formula & space group & case & functional & remark & defect formation energy [eV] \\
\hline
In4Ga2PAs5 & C2 & neutral P-on-In antisite (next to 3 As and 1 P), 36-atom cell, from the pure elements & r²SCAN & - & 2.6 \\
trigonal ordered In0.5Ga0.5F3 & P-31c & neutral interstitial hydrogen, 48-atom supercell, referenced to the pure elements & GGA-PBEsol & - & 1.1 \\
CaMg2Al2N4 & Cm & neutral Al vacancy (site 2 of 2), 27-atom cell, from the pure elements & MACE-MPA-0 (machine-learned potential) & - & 7.1 \\
BaSnO3 & R-3 & neutral Ba vacancy, 40-atom cell, from the pure elements & MS2 & doubtful: it includes the strain energy of another functional's geometry & 7.8 \\
RuAgSn4 & Fmmm & neutral Ag-on-Sn antisite (site 1 of 2), 24-atom cell, from the pure elements & revTPSS & doubtful: it includes the strain energy of another functional's geometry & 1.1 \\
tetragonal MgZrGa6 & P4/mmm & neutral zirconium monovacancy, 32-atom supercell, referenced to the pure elements & GGA-PBEsol & - & 2.4 \\
rhombohedral Co2PtNiAl4 & R-3m & neutral cobalt antisite on the nickel site, 32-atom supercell, referenced to the pure elements & PET-OMat-S (machine-learned potential) & - & 0.0 \\
hexagonal Hf2Fe3Sn & P63/mmc & neutral iron antisite on the tin site, 36-atom supercell, referenced to the pure elements & MS-PBEl & doubtful: it includes the strain energy of another functional's geometry & 0.8 \\
Ir2ZnAl & P4/mmm & neutral Ir vacancy, 32-atom cell, from the pure elements & TM & doubtful: it includes the strain energy of another functional's geometry & 2.1 \\
tetragonal Ba4SbTe2Br & I4/mmm & neutral tellurium antisite on the antimony site, 40-atom supercell, referenced to the pure elements & r²SCAN & doubtful & -1.1 \\
triclinic SbP & P-1 & neutral antimony antisite on the phosphorus site, P-rich environment, 36 atoms per supercell & PET-OMat-S (machine-learned potential) & doubtful: it includes the strain energy of another functional's geometry & 0.6 \\
monoclinic Au5Cu7 & C2/m & neutral gold monovacancy (next to 5 Au and 7 Cu), Cu-rich environment, 36 atoms per supercell & r2SCAN+D3(BJ)-ATM+SOC & doubtful: it includes the strain energy of another functional's geometry & 1.1 \\